NbMoPt4 (Pmmm) | GGA-PBEsol (remark: without LO-TO splitting) | maximum zone-center phonon frequency (no LO-TO splitting): 215 cm^-1
Hg2Zn3S2Te3 (R3m) | r²SCAN | formation energy: -0.44 eV per atom
TaTi2InB (P4/mmm) | r²SCAN | ρ × λ parallel to the c axis: 14.41 10⁻¹⁶ Ω m²
In2Ga3As4Sb (Cm) | HSE | CBM effective mass: 0.04 m_0
ordered HgSe0.25Te0.75 (R3m) | GGA-PBEsol | G_Hill: 13.86 GPa | E_Hill: 37.60 GPa | stiffness matrix element C11: 66.80 GPa | stiffness matrix element C12: 34.18 GPa | stiffness matrix element C13: 29.84 GPa | stiffness matrix element C33: 71.73 GPa
SrPbWMoO8 (I-4) | r²SCAN | harmonic average of the effective mass of holes over crystal directions: 2.068 m_0
CaAs2O6 (P-31m) | r²SCAN | G_Hill: 73.60 GPa | E_Hill: 187.0 GPa | stiffness matrix element C11: 330.9 GPa | stiffness matrix element C12: 127.7 GPa | stiffness matrix element C13: 61.24 GPa
Au2NiIn (I4/mmm), on the lattice of Au2AgIn | GGA-PBEsol | direction-averaged resistivity scaling figure of merit (ρ_0λ): 8.307 10⁻¹⁶ Ω m² | ρ_0λ within the basal plane: 8.720 10⁻¹⁶ Ω m² | ρ × λ parallel to the c axis: 7.588 10⁻¹⁶ Ω m²